N at the (11-23)[1-100] symmetric tilt grain boundary in hcp Ru, interstitial impurity, 1.21 impurity atoms per nm² by r²SCAN + Landauer transport (remark: this method missed its lab check on pure metals' clean boundaries; may not be converged) → added area-specific resistance vs. the undoped boundary -0.047 fΩ m², RA product 0.603 fΩ m², mean electron reflectance 51.2 %, Landauer G/A 0.8500 ×10¹⁵ S/m²
wz-Al$_{0.67}$Sc$_{0.33}$N:Ca,Ti with 2.08% Ca and 2.08% Ti as percentages of all cation sites, zero stress, one Al$_{30}$Sc$_{16}$TiCaN$_{48}$ special quasirandom structure (SQS), single-domain by HSE06 (remark: not checked against measurements) → stiffness coefficient C11 304 GPa, stiffness coefficient C12 148 GPa, stiffness coefficient C13 133 GPa, stiffness coefficient C33 196 GPa, stiffness coefficient C44 103 GPa
an isolated pair of neutral As and Kr atoms, lowest electronic state found by scalar-relativistic r²SCAN → splitting between the two lowest-energy electron configurations found (R = 0.3 Å) 0.73 eV, splitting between the two lowest-energy electron configurations found (R = 0.4 Å) 0.34 eV, splitting between the two lowest-energy electron configurations found (R = 0.5 Å) 0.40 eV, splitting between the two lowest-energy electron configurations found (R = 0.6 Å) 0.59 eV, splitting between the two lowest-energy electron configurations found (R = 0.8 Å) 0.74 eV, splitting between the two lowest-energy electron configurations found (R = 2.2 Å) 0.86 eV
bare W(110), reaction [C3H8N]* + HfCp(NMe2)3 → NMe2* + [C3H8N]Hf(C5H5)(NMe2)2* (HfCp(NMe2)3 = (cyclopentadienyl)tris(dimethylamido)hafnium) at a full inhibitor layer of trimethylamine (bound by NMe3 → C3H8N* + ½ H2; 3.4 per nm²), less one molecule per cell,, 1.48 nm² cell by rev-vdW-DF2//r²SCAN+rVV10 (remark: not checked against measurements) → transition-state level, with the zero of energy at the separated reactants 1.96 eV, transition-state energy relative to the adsorbed state 2.88 eV
elementary step MoO$_{2}$Br$_{2}$* + * → MoOBr$_{2}$* + O* on Mo(110) by r²SCAN+rVV10//rev-vdW-DF2 (remark: the same calculation in rev-vdW-DF2 missed its lab check; it probably has a faster way to split; further bonds break past the saddle) → energy barrier for the surface reaction from the adsorbed initial state 0.34 eV, transition-state energy referenced to the vapour-phase reactant -5.71 eV
elementary step CH$_{3}$CH$_{2}$C(O)CHCHCHCH* + * → CH$_{3}$CHC(O)CHCHCHCH* + H* on Ir(111) by harmonic transition-state theory on RPBE//rev-vdW-DF2 → decadic logarithm of the forward rate coefficient in s⁻¹ at 200 °C 4.6, decadic logarithm of the forward rate coefficient in s⁻¹ at 300 °C 5.9, decadic logarithm of the forward rate coefficient in s⁻¹ at 400 °C 6.9, log10 of the reverse rate constant in s⁻¹ at 300 °C, per site at unit coverages 5.8
intermetallic Cu$_{3}$Au in Pm-3m, #221, 1/6[11-2](111) slip, glide plane in the 2.16 Å interlayer gap by r²SCAN (remark: not checked against measurements) → unstable stacking-fault energy, relaxed only along the normal 197 mJ/m², fraction of the full slip at which the generalized stacking fault energy peaks, relaxed only along the normal 0.62, ideal shear strength (atoms relaxed only normal to the slip plane) 3.28 GPa, generalized stacking fault energy (GSFE) at the end of the slip path, relaxed only normal to the fault plane 174 mJ/m²
amorphous InGaZnO$_{4}$, O atom (of a hydroxyl; neighbours Zn at 2.03 Å (which has 3 O), In at 2.26 Å (5 O), In at 2.27 Å (6 O); H at 0.987 Å; 0.99 Å from the defect) at an O vacancy holding two H (charge +2; as one H on metal and a hydroxyl; the missing O was bonded to 3 In and 1 Zn; nearest metals In at 1.8 Å, Zn at 2.0 Å, In at 2.4 Å, In at 2.6 Å and Ga at 3.5 Å) by r²SCAN (remark: such values missed their lab check; a learned potential made the glass; includes a lasting rearrangement of the glass) → C_Q(¹⁷O) -5.22 MHz, electric-field-gradient (EFG) asymmetry η 0.12
Nd-doped monoclinic HfO$_{2}$ (P21/c) with Nd on 18.8% of cation sites and charge-compensating vacancies on 4.69% of O sites, fully relaxed Hf$_{26}$Nd$_{6}$O$_{61}$ supercell, one special quasi-random structure by LDA (remark: not checked against measurements) → shortest axis of the pseudocubic unit cell 5.144 Å, intermediate pseudocubic lattice constant 5.194 Å, largest of the three pseudocubic cell lengths 5.266 Å
amorphous 2:1:2 indium-gallium-zinc oxide, O atom (bonded to 1 In and 3 Zn; 2.84 Å from the defect) at interstitial H (charge -1; as a hydroxyl; nearest metals In at 2.6 Å, In at 2.6 Å, Zn at 2.7 Å, Zn at 2.8 Å and Zn at 3.0 Å) by r²SCAN (remark: not checked against measurements; a learned potential made the glass; it may ionize in a larger cell; metals trap two of the electrons, and in HSE06 such forms are almost never as stable as charge +1; includes a lasting rearrangement of the glass; without the cell's charged background, about 0.2 eV higher per unit of positive charge; with the core hole its sign may differ) → O 1s BE shift (initial state only) vs. mean O BE of the defect-free film 0.04 eV, change in the atom's initial-state O 1s binding energy on introducing the defect 0.14 eV
the reaction Pt(CH2CHCH2)2* + H* → Pt(CH2CHCH2)* + CH3CHCH2* on Si-terminated PtSi(011) (axes b < a < c) by rev-vdW-DF2 (remark: the saddle is only one stage's, and another may be higher; DFT didn't follow the whole path) → d$_{TS}$(Pt-C), breaking bond 2.31 Å, d(C–H) at the transition state for the incipient bond 1.50 Å, magnitude of the TS imaginary frequency with the slab atoms held fixed 1314 cm^-1, net Bader charge of the adsorbate at the transition state -1.70 e, zero-point energy contribution to the forward activation barrier -0.11 eV
4H-SiC in P6$_{3}$mc, #186, interstitial N, spin-polarized, total moment 1 μB at charge state 0 and 0 μB at charge state -1, not the lowest-energy structure but a metastable one at charge state 0 by DD-r²SCAN (remark: the carrier changes its orbital on the way; such barriers missed their lab check, and real ones can be far lower) → Marcus barrier for electron capture in charge state 0 0.00 eV
Al$_{7}$BN$_{8}$ in Cm, #8, C-on-Al substitution, chemically ordered alloy, 4b site, 4 N neighbors, mean bond length 1.90 Å by r²SCAN with HSE06 band edges (remark: this method missed its lab check) → maximum stable charge state 1 e, q$_{min}$ (lowest stable charge state) -1 e
V(C$_{5}$H$_{5}$)$_{2}$ in solid form, molecular crystal in the P21/c structure, primitive cell of 2 formula units by r²SCAN+rVV10//rev-vdW-DF2 (remark: the same calculation in rev-vdW-DF2 missed its lab check on differences between like compounds) → electronic sublimation energy (no vibrational corrections) 88.5 kJ/mol, latent heat of sublimation at 298 K 82.6 kJ/mol
beta-Si$_{3}$N$_{4}$, Mg-on-Si substitution, lowest formation energy configuration for each q by r²SCAN (remark: not checked against measurements) → (0/−1) CTL above the VBM 0.28 eV, pressure dependence of the (0/-1) level above E$_{V}$, d(E$_{T}$ − E$_{V}$)/dP 1 meV/GPa, pressure coefficient of the energy separation from the (0/-1) level up to the CBM 14 meV/GPa
diamond cubic Si in Fd-3m, Ag on Si's site, charge 0, spin 1/2, about Cs symmetry, nucleus: Ag with 4 Si at 2.45 to 2.48 Å, part of the defect, 2.47 Å from the atom with the most spin by r²SCAN on HSE06 geometries (remark: not the lowest state that a search found; not HSE06's ground state; may be spin-contaminated; sensitive to the k-mesh) → Voronoi spin population of the atom 0.148 electrons